1. Nb2Ge (space group Fddd): r2SCAN meta-GGA density 8.39 g/cm³, energy above competing phases 101 meV/atom, cohesive energy 5.99 eV/atom, states at Fermi level 0.68 per eV per atom
2. Li5Mg2AlP4 (space group I-42m): r2SCAN meta-GGA density 1.90 g/cm³, energy above competing phases 11 meV/atom, cohesive energy 3.24 eV/atom
3. In3GaSb4 (space group P-43m): r2SCAN+rVV10 density 5.66 g/cm³, energy above competing phases 12 meV/atom, cohesive energy 2.96 eV/atom
4. AlTiSbO6 (space group P42nm): r2SCAN meta-GGA density 5.25 g/cm³, energy above competing phases 10 meV/atom, cohesive energy 5.72 eV/atom
5. LiY3MgAs4 (space group P2/m): r2SCAN+rVV10 density 4.85 g/cm³, energy above competing phases 26 meV/atom, cohesive energy 4.68 eV/atom
6. PtBe4Al (space group P63mc): r2SCAN meta-GGA density 7.24 g/cm³, energy above competing phases 49 meV/atom, cohesive energy 4.52 eV/atom, states at Fermi level 0.21 per eV per atom
7. GaAlTiO5 (space group Amm2): r2SCAN meta-GGA density 4.39 g/cm³, energy above competing phases 41 meV/atom, cohesive energy 6.06 eV/atom
8. CdSnTe2 (space group P3m1): r2SCAN+rVV10 density 5.95 g/cm³, energy above competing phases 46 meV/atom, cohesive energy 2.80 eV/atom
9. Zr2GaN (space group P6_3/mmc): r2SCAN meta-GGA density 6.86 g/cm³, energy above competing phases 69 meV/atom, cohesive energy 6.02 eV/atom, states at Fermi level 0.31 per eV per atom
10. HfTaO3N (space group Amm2): r2SCAN meta-GGA density 9.56 g/cm³, energy above competing phases 108 meV/atom, cohesive energy 7.49 eV/atom
11. Ti4NbCN4 (space group I4/mmm): r2SCAN meta-GGA density 5.92 g/cm³, cohesive energy 6.84 eV/atom, states at Fermi level 0.416 per eV per atom
12. Pb3ZnO4 (space group I-43m): r2SCAN meta-GGA density 10.11 g/cm³, energy above competing phases 425 meV/atom
13. La4Y2O9 (space group C2/m): r2SCAN meta-GGA density 6.10 g/cm³, cohesive energy 7.03 eV/atom
14. CaMnF4 (space group I4_1/a): r2SCAN meta-GGA density 3.67 g/cm³, energy above competing phases 19 meV/atom, cohesive energy 5.02 eV/atom
15. MgSe2 (space group Pnnm): r2SCAN+rVV10 density 4.40 g/cm³, energy above competing phases 44 meV/atom, cohesive energy 3.37 eV/atom
16. Cr3ReB8 (space group Pm): r2SCAN meta-GGA density 7.38 g/cm³, energy above competing phases 68 meV/atom, cohesive energy 5.94 eV/atom, states at Fermi level 0.28 per eV per atom
17. Cs4Cd2GeSiTe8 (space group Cc): r2SCAN+rVV10 density 4.78 g/cm³, energy above competing phases 10 meV/atom, cohesive energy 2.93 eV/atom
18. RaZrS3 (space group P6_3/mmc): r2SCAN+rVV10 density 5.25 g/cm³, energy above competing phases 52 meV/atom, cohesive energy 5.46 eV/atom
19. Be2SiS4 (space group I-42m): r2SCAN meta-GGA density 2.42 g/cm³, cohesive energy 4.42 eV/atom
20. Ta9Ir8AuGa2Ge7 (space group I-4m2): r2SCAN meta-GGA density 13.72 g/cm³, energy above competing phases 13 meV/atom, cohesive energy 6.74 eV/atom
21. Cs4Mg7Ge6Sb10 (space group R3c): r2SCAN+rVV10 density 4.61 g/cm³, energy above competing phases 111 meV/atom, cohesive energy 2.86 eV/atom
22. Sr2PaP3 (space group C2/m): r2SCAN+rVV10 density 5.20 g/cm³, energy above competing phases 24 meV/atom, cohesive energy 4.99 eV/atom
23. MoAs2Te2 (space group R-3m): r2SCAN+rVV10 density 6.48 g/cm³, energy above competing phases 10 meV/atom, cohesive energy 3.58 eV/atom
24. NbCu2 (space group P6/mmm), non-spin-polarized: r2SCAN meta-GGA density 9.02 g/cm³, cohesive energy 4.76 eV/atom, states at Fermi level 0.254 per eV per atom
25. Cs2GeSi (space group I-4c2): r2SCAN meta-GGA density 3.96 g/cm³, energy above competing phases 13 meV/atom, cohesive energy 2.71 eV/atom
26. ZnMoSeO6 (space group P2_12_12): r2SCAN+rVV10 density 5.07 g/cm³, energy above competing phases 48 meV/atom, cohesive energy 4.62 eV/atom
27. KAu3SnSi2Te6 (space group P312): r2SCAN+rVV10 density 6.55 g/cm³, energy above competing phases 70 meV/atom, cohesive energy 3.32 eV/atom
28. Cu2HgO4 (space group I41/amd): r2SCAN+U density 7.49 g/cm³, energy above competing phases 98 meV/atom
29. YScSnSe4 (space group R3m): r2SCAN+rVV10 density 5.06 g/cm³, energy above competing phases 110 meV/atom, cohesive energy 4.78 eV/atom
30. RuIr2 (space group Pnma): HSE06 hybrid DFT density 19.59 g/cm³, energy above competing phases 46 meV/atom
31. Ir5Si3 (space group Pbam): r2SCAN meta-GGA density 15.83 g/cm³, energy above competing phases 110 meV/atom, cohesive energy 6.73 eV/atom, states at Fermi level 0.31 per eV per atom
32. LaTiN2 (space group P4/nmm): r2SCAN meta-GGA density 6.21 g/cm³, energy above competing phases 56 meV/atom, cohesive energy 6.23 eV/atom, states at Fermi level 0.33 per eV per atom